DFT results

[HSE06 + SOC] antifluorite Rb2S, electrons: Seebeck coefficient S at T = 300 K and doping concentration 1e+18 cm⁻³ = -360 uV/K, Seebeck coefficient S at T = 300 K and doping concentration 1e+19 cm⁻³ = -174 uV/K, Seebeck coefficient S at T = 300 K and doping concentration 1e+20 cm⁻³ = -50 uV/K